Compound & Case & Method & Remark & Result \\
\hline
dimerized Si(100)-(2×1) with one terminal Si-Cl bond per dimer atom & etch step (*Si)2(*SiCl)SiCl + HF(g) → (*Si)2SiClF + *SiHCl (HF breaking the Si-Si dimer bond), simulation box with 1.18 nm² in-plane area & r2SCAN+rVV10 & - & ZPE(TS) − ZPE(adsorbed reactant) -0.08 eV; ΔE_ZPE of the transition state vs. separated reactants -0.05 eV; ΔZPE for reactant adsorption 0.03 eV; ZPE correction to ΔE_rxn (product relative to separated reactants) 0.04 eV \\
α-cristobalite SiO2(101) with 4.9 single silanols per nm² & reaction O-Sn(NMe2)3* + NH3 → O-Sn(NH2)(NMe2)2* + HNMe2 (co-reactant's ligand exchange; following O-H* + Sn(NMe2)4 → O-Sn(NMe2)3* + HNMe2; the grafted Sn is bonded to one O of the surface), 1.63 nm² cell & r2SCAN+rVV10 & - & zero-point correction to Ea from the adsorbed state -0.05 eV; ΔE_ZPE of the TS with respect to the separated reactants 0.05 eV; zero-point correction to E_ads before reaction 0.10 eV; difference in zero-point energy between the separated products and the separated reactants (products minus reactants) 0.05 eV \\
amorphous InGaZnO₄ with 6.9 OH groups per square nanometer & reaction O-Ti(NMe2)3* + H2O → O-Ti(NMe2)2(OH)* + HNMe2 (co-reactant's ligand exchange; following O-H* + Ti(NMe2)4 → O-Ti(NMe2)3* + HNMe2; the grafted Ti is bonded to two O of the surface), slab model with a 1.16 nm² lateral cell & r2SCAN+rVV10 & one patch of a glass that a learned potential made & zero-point correction to Ea from the adsorbed state -0.07 eV; ΔE_ZPE of the TS with respect to the separated reactants 0.04 eV; zero-point correction to E_ads before reaction 0.11 eV; difference in zero-point energy between the separated products and the separated reactants (products minus reactants) 0.07 eV \\
clean GaP(001)-2×4 with mixed dimers & reaction PH3(g) → PH2* + H* (dissociative adsorption; PH2 goes to the Ga atom and H to the P atom) at the two atoms of one dimer (bare Ga and bare P), 2.36 nm² cell & r2SCAN+rVV10 & - & zero-point correction to Ea from the adsorbed state -0.11 eV; ΔE_ZPE of the TS with respect to the separated reactants -0.04 eV; zero-point correction to E_ads before reaction 0.08 eV; ZPE(product) − ZPE(separated reactants) 0.04 eV \\
bare GaN(101̄0) & reaction AlCl3(g) → AlCl2* + Cl* (dissociative adsorption; AlCl2 goes to the Ga atom and Cl to the N atom) at two bonded surface atoms (bare Ga and bare N), slab model with a 1.32 nm² lateral cell & r2SCAN+rVV10 & - & zero-point correction to Ea from the adsorbed state -0.06 eV; ΔE_ZPE of the TS with respect to the separated reactants -0.02 eV; zero-point correction to E_ads before reaction 0.04 eV; ZPE(product) − ZPE(separated reactants) 0.00 eV \\
clean Si(001)-2x1 with its in-plane lattice constant changed by −3.0% & reaction Sb (second layer) + Si (top layer) → Sb (top layer) + Si (second layer) (direct exchange between the top two layers; the two bonded atoms swap places directly, with no adatom or vacancy to help), slab model with a 2.22 nm² lateral cell & r2SCAN+rVV10 & - & ZPVE correction to the activation barrier -0.03 eV; zero-point vibrational energy (ZPVE) correction to the reaction energy 0.02 eV \\
bare monoclinic ZrO2(-111) & ligand transfer O* + SOCl2 → O-SOCl* + Cl*, which hands Cl to a top Zr atom (originally bonded to 6 O), 1.33 nm² cell & r2SCAN+rVV10 & - & zero-point vibrational energy correction to the barrier from the adsorbed state 0.00 eV; ZPVE correction to the saddle-point energy relative to isolated reactants 0.03 eV; ΔZPE of adsorption before reaction 0.03 eV \\
4H-SiC(0001) that is otherwise covered with H & reaction H(g) + CH3* → CH4(g) (abstraction by a radical) at a surface Si atom, neighbouring Si capped by H, 0.98 nm² simulation cell & r2SCAN+rVV10 & - & zero-point correction to Ea from the adsorbed state 0.06 eV; ΔE_ZPE of the TS with respect to the separated reactants 0.06 eV; zero-point correction to E_ads before reaction 0.01 eV; difference in zero-point energy between the separated products and the separated reactants (products minus reactants) 0.20 eV \\
Nb(110) with a terrace Cl coverage of 4.9 nm⁻² & etch step *NbCl3 + *Cl → NbCl4(g) (the Nb is an adatom, and takes Cl from the terrace), periodic surface cell, 1.23 nm² in area & r2SCAN+rVV10 & - & zero-point vibrational energy correction to the activation barrier -0.02 eV \\
uncovered Ir(111) surface & etch step CHF3(g) → CHF2 (on 1 Ir) + F (on 1 Ir) (CHF3 breaking its C-F bond), periodic surface cell, 1.02 nm² in area & r2SCAN+rVV10 & a structure isn't fully relaxed & zero-point vibrational energy correction to the barrier from the adsorbed state -0.10 eV; ZPVE correction to the saddle-point energy relative to isolated reactants -0.09 eV \\
otherwise clean Si(001)-2×1 with one P atom substituted at the nearest equivalent top-layer site that is not bonded to the site & reaction SiH2* → SiH* + H* (decomposition of an adsorbed fragment; the group's H moves to a surface Si atom that is bonded to its site) bridging neighbouring atoms of two dimers in one row (Si and Si), slab model with a 2.36 nm² lateral cell & r2SCAN+rVV10 & - & ZPVE correction to the activation barrier -0.10 eV \\
Si₀.₅Ge₀.₅(100)-(2×1) with its dimer atoms each bearing one H & etch step (*Si)2(*SiH)GeH + H2O(g) → (*Si)(*SiH)GeH(OH) + *SiH (H2O breaking the Ge-Si back bond), Ge site with initial d(Ge–H) = 1.54 Å and d(Ge–Si) = 2.40, 2.41, 2.44 Å, 1.22 nm² supercell & r2SCAN+rVV10 & one random arrangement of the alloy & zero-point vibrational energy correction to the barrier from the adsorbed state -0.08 eV; ZPVE correction to the saddle-point energy relative to isolated reactants -0.02 eV; ΔZPE of adsorption before reaction 0.06 eV; ZPVE correction to ΔE_rxn (product relative to separated reactants) 0.00 eV \\
Ge(111) with one Cl on each top Ge atom & etch step Cl2(g) → Cl (near the surface, with no covalent bond to it) + Cl (on its neighbour Ge), with the surface's Ge-Ge parted (the first reaction of Cl2 near the Ge-Ge back bond of (*Ge)3GeCl), periodic surface cell, 1.25 nm² in area & r2SCAN+rVV10 & its electronic state is in doubt & zero-point vibrational energy correction to the barrier from the adsorbed state -0.02 eV; ZPVE correction to the saddle-point energy relative to isolated reactants -0.01 eV; ZPVE correction to ΔE_rxn (product relative to separated reactants) 0.00 eV \\
surface-fluorinated wurtzite ZnO(101̄0), θ(F) = 11.9 nm⁻² & ligand transfer F* + Al(CH3)3 → CH3* + AlF(CH3)2, which hands CH3 to a top Zn atom (originally bonded to 4 F and 1 O; already with 1 CH3 in place of as many F; already 4.5 Å from its original site), periodic surface cell, 1.34 nm² in area & r2SCAN+rVV10 & the surface is metastable, as it has a lower form & zero-point vibrational energy correction to the barrier from the adsorbed state 0.00 eV; ZPVE correction to the saddle-point energy relative to isolated reactants 0.01 eV; ΔZPE of adsorption before reaction 0.01 eV; reaction ZPE change, ΔZPE_rxn (separated products minus separated reactants) 0.02 eV \\
clean Si(001)-2×1, strained by −1.5% in its plane & reaction Pb (adatom) + Si (top layer) → Pb (top layer) + Si (adatom) (an adatom's exchange into the top layer), 2.29 nm² cell & r2SCAN+rVV10 & a structure isn't fully relaxed & ZPVE correction to the activation barrier -0.02 eV \\
fluorinated α-Al2O3(0001), with 15.3 bridging F per nm² & etch step *AlF3 + *O + HF(g) + H2O(g) → *AlF3-F + *O-H + H2O(g) (HF splitting its H-F bond over AlF3 and O, with H2O as the proton's relay), simulation box with 1.37 nm² in-plane area & r2SCAN+rVV10 & - & ZPE(TS) − ZPE(adsorbed reactant) 0.02 eV; ΔE_ZPE of the transition state vs. separated reactants 0.17 eV; ΔZPE for co-adsorption of both molecules prior to reaction 0.15 eV \\